Q: What does ωB97X-D3(BJ) give for gaseous TiCpBr⁺ (doublet, cation of: bromo(cyclopentadienyl)titanium)?
A: The shortest Ti-C distance (center to ligand) is 2.254 Å, the longest Ti-C distance (center to ligand) is 2.320 Å, the Ti-Br distance is 2.323 Å and the Br-Ti-Cp angle is 176 degrees.

Q: What does ωB97X-D3(BJ) give for gaseous TiCp(OMe)2⁻ (singlet, anion of: (cyclopentadienyl)dimethoxotitanium) (remark: a ground state's spin is unsure; more diffuse functions might bind the anion more; the ion is at best metastable)?
A: The shortest Ti-C distance (center to ligand) is 2.320 Å, the longest Ti-C distance (center to ligand) is 2.427 Å, the shortest Ti-O distance (center to ligand) is 1.893 Å, the longest Ti-O distance (center to ligand) is 1.904 Å, the smallest Cp-Ti-O angle is 120 degrees and the largest Cp-Ti-O angle is 127 degrees.

Q: What does ωB97X-D3(BJ) give for gaseous Ti(MeCp)I3 (name: triiodo(methylcyclopentadienyl)titanium)?
A: The shortest Ti-C distance (center to ligand) is 2.311 Å, the longest Ti-C distance (center to ligand) is 2.327 Å, the Ti-I distance (center to ligand) is 2.551 Å, the smallest I-Ti-I angle is 102 degrees, the largest I-Ti-I angle is 103 degrees and the I-Ti-MeCp angle is 116 degrees.